Calculated properties

r²SCAN+rVV10 gives the reaction BH3 → BH2* + H* (dissociative adsorption) on bare W(110) (1.13 nm² cell) a transition-state interatomic distance of the B–H bond broken in the reaction of 1.69 angstrom and a lower limit of the transition-state imaginary frequency of 518 1/cm.